HSE06 gives interstitial C at the interfaces of SiO2 with both polar surfaces of 4H-SiC (2.4 Å into the 4H-SiC from interface 2, the C face, (000-1), of 4H-SiC against SiO2, bonded to 2 C at charge +2, bonded to 2 C + 2 Si at charge -2) (remark: one site in one model; this method missed its lab check) an ε_vert(+1 → 0) − E_VBM of 4H-SiC of 2.28 eV, a Franck-Condon shift in the final state of the +1 → 0 charge transition of 0.93 eV, an ε_vert(0 → +1) − E_VBM of 4H-SiC of 0.60 eV, a Franck-Condon shift in the final state of the 0 → +1 charge transition of 0.75 eV and a ΔQ between the relaxed geometries of charge states +1 and 0 of 1.6 amu^½ Å.